DFT results

HSE gives Fe_i-B_Si in diamond cubic silicon (charge +1, spin 2, about Cs symmetry, nucleus: Si with 4 Si at 2.36 to 2.40 Å and 1 Fe at 2.87 Å, 2.87 Å from the atom with the most spin, mean of 2 alike) (remark: the isotropic part lacks core polarization) an isotropic ²⁹Si hyperfine coupling a of -6.03 MHz and an axial ²⁹Si hyperfine coupling b (A∥ = a + 2b) of -0.61 MHz.